K3Sr2P (No. 166); r2SCAN; ρ: 1.57 g/cm3; energy relative to the most stable decomposition products: 33 meV atom⁻¹; cohesive energy: 2.09 eV atom⁻¹; density of states at the Fermi energy: 0.61 per eV per atom
SrB5C (No. 99); r2SCAN, from the optical spectrum; intraband plasma energy ħω_p: 5.42 eV